## amorphous InGaZnO4 with 6.9 OH per nm², reaction O-H* + SiMe3(NMe2) → O-SiMe3* + HNMe2 (first ligand exchange), 1.16 nm² cell
rev-vdW-DF2//r2SCAN+rVV10 results
remark: r2SCAN+rVV10 missed its lab check on barriers; one patch of a glass that a learned potential made
activation barrier (from the adsorbed state): 0.50 eV
transition-state energy (relative to the separated reactants): -0.39 eV
reverse barrier (from the adsorbed products): 0.92 eV
overall barrier (largest rise from any state to a later one, desorption included): 0.60 eV

## a-Si3N4 slab terminated by NH2 (4.3 nm⁻²) and NH (4.3 nm⁻²), reaction N-H* + MoO2(acac)2 → N-MoO2(acac)* + Hacac (MoO2(acac)2 = bis(acetylacetonato)dioxomolybdenum) at a full inhibitor layer of acetic acid (bound by AcOH + NH2* → C2H3O2* + NH3; 4.3 per nm²), less one molecule per cell,, simulation cell cross-section 1.16 nm²
optB88-vdW//r2SCAN+rVV10 results
remark: not checked against measurements; crowded by its periodic images; its edge-sharing tetrahedra may be unusually reactive; one patch of a glass that a learned potential made; the slab has a lower form
activation barrier (from the adsorbed state): 1.56 eV

## OH-covered a-SiO2 with 4.1 OH nm⁻², reaction O-H* + SiMe3(NEt2) → O-SiMe2(NEt2)* + CH4 (first ligand exchange), periodic surface cell, 1.45 nm²
HSE06-D3(BJ)//r2SCAN+rVV10 results
remark: r2SCAN+rVV10 missed its lab check on barriers; one patch of a glass that a learned potential made
activation barrier (from the adsorbed state): 1.55 eV
transition-state energy (relative to the separated reactants): 0.43 eV
reverse barrier (from the adsorbed products): 2.39 eV
overall barrier (largest rise from any state to a later one, desorption included): 1.55 eV

## hydrogen-terminated germanium (111) with one Ge-H bond per top-layer atom, etch step (*Ge)3GeF + HF(g) + H2O(g) → (*Ge)2GeF2 + *GeH + H2O(g) (HF breaking the Ge-Ge back bond, with H2O as the proton's relay), supercell cross-section 1.25 nm²
HSE06-D3(BJ)//r2SCAN+rVV10 with a ωB97M-V cluster correction results
remark: r2SCAN+rVV10 missed its lab check on barriers
activation barrier (from the adsorbed state): 2.61 eV
transition-state energy (relative to the separated reactants): 1.74 eV
reverse barrier (from the adsorbed products): 1.69 eV

## Si(001)-(2×1):H surface with SB steps of the rebonded type, bare only at the reaction site, reaction SiHCl3(g) → SiCl3* + H* (dissociative adsorption) at two neighbouring rebonded atoms at a step's foot (bare Si and bare Si), periodic surface cell, 4.73 nm²
r2SCAN+rVV10 results
remark: this method missed its lab check on barriers
activation barrier (from the adsorbed state): 0.07 eV
transition-state energy (relative to the separated reactants): -0.28 eV
reverse barrier: 2.44 eV
overall barrier (largest rise from any state to a later one): 0.07 eV

## AlN(0001), with NH2 on three in four of the top Al atoms and NH3 on the rest, carrying the product of N-H* + Mo(NtBu)2(NMe2)2 → N-Mo(NtBu)2(NMe2)* + HNMe2, reaction Mo(NtBu)2(NMe2)* + H2 → MoH(NtBu)2* + HNMe2, simulation cell cross-section 1.00 nm²
rev-vdW-DF2//r2SCAN+rVV10 results
remark: not checked against measurements; the adsorbed and transition states count from slightly different forms of the surface; the polar slab has an unscreened field; the precursor's own reaction is doubtful; the reference surface relaxed to a lower form
activation barrier (from the adsorbed state): 1.72 eV

## amorphous WO3, OH coverage 4.1 nm⁻² (native WOx model), reaction O-H* + Ru(cymene)(chd) → O-Ru(chd)(cymene·H)* (Ru(cymene)(chd) = (1,3-cyclohexadiene)(p-cymene)ruthenium), simulation cell cross-section 1.46 nm²
optB88-vdW//r2SCAN+rVV10 results
remark: r2SCAN+rVV10 missed its lab check on barriers; a lower path may exist; an electron probably moves on adsorption; one patch of a glass that a learned potential made; the adsorbed molecule is an ion
activation barrier (from the adsorbed state): 1.87 eV

## TiC(100) (clean surface), reaction MoCl5 → MoCl4* + Cl*, simulation cell cross-section 1.21 nm²
rev-vdW-DF2//r2SCAN+rVV10 results
remark: r2SCAN+rVV10 missed its lab check on barriers
activation barrier (from the adsorbed state): 1.00 eV
transition-state energy (relative to the separated reactants): -3.01 eV

## amorphous MoO3 with 4.1 OH per nm² (a model of molybdenum's native oxide), reaction C3H9OSi* + H2 → C3H10OSi + H* at a full inhibitor layer of (dimethylamino)trimethylsilane (bound by SiMe3(NMe2) + H* → SiC3H9* + C2H7N; 2.7 per nm²), 1.46 nm² cell
r2SCAN+rVV10 results
remark: this method missed its lab check on layers' densities and losses; a higher saddle may lie on the way; one patch of a glass that a learned potential made
activation barrier (from the adsorbed state): 1.32 eV
transition-state energy (relative to the separated reactants): 1.31 eV

## clean Ge(001)-2×1, with its top layer of Si, reaction AsH3(g) → AsH2* + H* (dissociative adsorption) at the two atoms of one dimer (bare Si and bare Si), 2.56 nm² cell
HSE06-D3(BJ)//r2SCAN+rVV10 results
remark: r2SCAN+rVV10 missed its lab check on barriers
activation barrier (from the adsorbed state): 0.57 eV
transition-state energy (relative to the separated reactants): -0.56 eV
reverse barrier: 2.03 eV

## bare Ru(0001), reaction OctSH → C8H17S* + H* (by C-H scission; OctSH = 1-octanethiol), 1.57 nm² cell
rev-vdW-DF2//r2SCAN+rVV10 results
remark: r2SCAN+rVV10 missed its lab check on barriers; crowded by its periodic images
activation barrier (from the adsorbed state): 0.71 eV

## W(110) clean surface, reaction H2O → OH* + H* (dissociative adsorption), periodic surface cell, 1.13 nm²
r2SCAN+rVV10 results
remark: this method missed its lab check on barriers
activation barrier (from the adsorbed state): 0.45 eV
transition-state energy (relative to the separated reactants): -0.41 eV
reverse barrier: 1.75 eV

## Si52N56H16 supercell representing Si-rich amorphous SiN:H with 13 at% H, reaction Si-Si + H2O → Si-OH + H-Si of one molecule with one Si-Si bond, bond with the minimum transition-state energy among those sampled
r2SCAN+rVV10 results
remark: barely checked against measurements; the glass is a bond-switching model; probably about 0.2 eV too low, to judge by coupled cluster on molecules
activation barrier (from the molecule's lowest state beside the bond): 0.85 eV

## F-covered amorphous HfO2 (6.7 F atoms/nm²), ligand transfer F* + Zn(C2H5)2 → C2H5* + ZnF(C2H5), which hands C2H5 to a top Hf atom (originally bonded to 5 F and 1 O), 1.19 nm^2 surface supercell
HSE06-D3(BJ)//r2SCAN+rVV10 results
remark: r2SCAN+rVV10 missed its lab check on barriers; a higher saddle may lie on the way; one patch of a glass that a learned potential made; the barrier may be largely the molecule's release from another site; the surface is metastable, as it has a lower form
activation barrier (from the adsorbed state): 1.38 eV
transition-state energy (relative to the separated reactants): 0.11 eV
reverse barrier (from the adsorbed products): 0.32 eV
overall barrier (largest rise from any state to a later one, desorption included): 2.25 eV

## TiN(100) (clean surface), reaction [C5H7O2]* + WCl5 → Cl* + [C5H7O2]WCl4* at a full inhibitor layer of acetylacetone (enol) (bound by Hacac → C5H7O2* + ½ H2; 3.4 per nm²), simulation cell cross-section 1.78 nm²
optB88-vdW//r2SCAN+rVV10 results
remark: not checked against measurements; the adsorbed precursor is ionized, so this holds only at about one per cell
activation barrier (from the adsorbed state): 2.24 eV

## bare (001) face of TiSi2 in the C54 structure (Strukturbericht notation), reaction MoCl5 → MoCl3* + Cl* + Cl* (in which further bonds part too), simulation cell cross-section 1.57 nm²
optB88-vdW//r2SCAN+rVV10 results
remark: r2SCAN+rVV10 missed its lab check on barriers; other bonds change too; the slab has a lower form
activation barrier (from the adsorbed state): 0.20 eV
transition-state energy (relative to the separated reactants): -6.80 eV